Computed values

Compound; Symmetry; Case; Theory; Result
tungsten molybdenum oxide W₄MoO₁₂; I4/mmm; v_W⁰ defect, 34-atom cell; PBEsol+DMFT; "largest lasting moment of a d shell in the paramagnet 1.853 μB; largest instantaneous moment of a d shell 2.193 μB"
iron aluminum boride Fe₃Al₂B₂; Cmmm; (110)-oriented surface, 8.5 Å film; PBEsol+DMFT; "largest lasting moment of a d shell in the paramagnet 1.524 μB; largest instantaneous moment of a d shell 2.183 μB; mass enhancement of the quasiparticles 2.434"
nickel aluminum germanide Ni₉Al₂Ge; P4/mmm; v_Ge⁰ defect, 48-atom cell; PBEsol+DMFT; "largest lasting moment of a d shell in the paramagnet 0.196 μB; largest instantaneous moment of a d shell 1.017 μB"
zinc vanadium fluoride ZnVF₅; C2/c; -; PBEsol+DMFT; "largest lasting moment of a d shell in the paramagnet 1.965 μB; largest instantaneous moment of a d shell 2.082 μB"